Simulation summary

We ran rev-vdW-DF2 on CH3NC(CH3)NC* → CH2NC(CH3)NC* + H* on Ru(0001) and found that its dTS(C-H), breaking bond is 1.55 angstrom, its abs(ν_imag) at the TS, rigid slab is 935 cm^-1, its net Bader charge on the adsorbate in the activated complex is -0.77 e and its zero-point vibrational energy correction to the forward reaction barrier is -0.16 eV.